Computed values

Compound & Space group & Method & Remark & Formation energy per atom [eV/atom] \\
\hline
zirconium tantalum aluminum carbide (ZrTaAlC) & P-6m2 & SCAN+rVV10 & doubtful: it includes the strain energy of another functional's geometry & -0.67 \\
Sr2BiSbO6 & R-3 & LDA & - & -2.38 \\
silver copper lead telluride (Ag$_2$CuPbTe$_4$) & I-42m & PBEsol & - & -0.01 \\
As5 P6 Sb1 & P31m & r2SCAN+D4 & - & 0.09 \\
ordered PtS$_{1.75}$Te$_{0.25}$ & R3m & r2SCAN & - & -0.46 \\
Cd4SSe2Te & R3m & r2SCAN & - & -0.70 \\
Mo3 S2 Se1 Te3 & Cm & r2SCAN+rVV10 & doubtful: it includes the strain energy of another functional's geometry & -0.60 \\
Mg-V-Ru compound MgVRu$_2$ & P4/mmm & MS-PBEl & - & -0.26 \\
palladium boride (Pd$_2$B) & P6$_3$/mmc & r2SCAN & - & -0.12 \\
lanthanum indium nitride (La$_2$InN) & P6$_3$/mmc & HSE06 & doubtful: it includes the strain energy of another functional's geometry & -0.86 \\
tantalum ruthenium nitride (TaRuN$_2$) & Pmma & MACE-MPA-0 (machine-learned potential) & - & -0.36 \\
NaLi3Cl4 & Imm2 & PBEsol & - & -1.83 \\
S2 Se1 Te1 Zr2 & P3m1 & r2SCAN+D3(BJ) & - & -1.58 \\
Pt4SiP & R-3m & HSE06 & - & -0.58 \\
SrCaAuCu & Amm2 & r2SCAN+SOC & - & -0.47 \\
Cu2 Ge1 La2 Sn1 & P-6m2 & HSE06 & - & -0.73 \\